Calculated properties

CuNbO3 in P21/c, +2% biaxial strain in the (001) plane / MACE-MPA-0+D3(BJ) (machine-learned potential) / E_strain: 5.724 meV/atom / average in-plane stress (σxx + σyy)/2 (tensile > 0): 3.795 GPa
CdMg3O7Zn3 in R3m, biaxially strained by -1.2% in the (0001) plane / MACE-MPA-0 (machine-learned potential) / E_strain: 2.474 meV/atom / average in-plane stress (σxx + σyy)/2 (tensile > 0): -2.600 GPa
Au4Ti in I4/m, biaxially strained by -1% in the (001) plane / EAM (force field) / E_strain: 0.784 meV/atom / average in-plane stress (σxx + σyy)/2 (tensile > 0): -0.746 GPa
B2CaLaNi6Pt2 in P6/mmm, biaxially strained by -2% in the (0001) plane / PET-OMat-S (machine-learned potential) / E_strain: 9.090 meV/atom / average in-plane stress (σxx + σyy)/2 (tensile > 0): -5.572 GPa
NiPd2Sn4 in R-3m, +4.5% axial strain in the [1-100] direction / PET-OMat-S (machine-learned potential) / E_strain: 5.642 meV/atom / σ_uniaxial (tensile > 0): 2.017 GPa
Fe2O9RuSr3 in P-3m1, biaxially strained by +1% in the (11-20) plane / PET-OMat-S (machine-learned potential) / E_strain: 1.907 meV/atom / average in-plane stress (σxx + σyy)/2 (tensile > 0): 2.425 GPa
rock salt NY in Fm-3m, +0.75% axial strain in the [001] direction / DFT-PBEsol / E_strain: 0.746 meV/atom / σ_uniaxial (tensile > 0): 2.275 GPa
BaCoO2 in Cmme, biaxially strained by +1.5% in the (010) plane / SevenNet-0 (machine-learned potential) / E_strain: 3.656 meV/atom / average in-plane stress (σxx + σyy)/2 (tensile > 0): 2.442 GPa
O4WZn in P2/c, biaxially strained by +1% in the (010) plane / DFT (r2SCAN) / E_strain: 1.774 meV/atom / average in-plane stress (σxx + σyy)/2 (tensile > 0): 2.652 GPa
Al4Ni3Ag in P-4m2, +1.6% uniaxial strain along [001], other dimensions held / EAM (force field) / E_strain: 1.613 meV/atom / σ_uniaxial (tensile > 0): 2.175 GPa
B2Fe3U in P6/mmm, biaxially strained by +1.5% in the (0001) plane / hybrid DFT (HSE06) / E_strain: 9.349 meV/atom / average in-plane stress (σxx + σyy)/2 (tensile > 0): 9.418 GPa
IrAsTe in Pca21, -2.25% uniaxial strain along [010] / PET-MAD-S 1.6 (machine-learned potential) / E_strain: 7.388 meV/atom / σ_uniaxial (tensile > 0): -5.368 GPa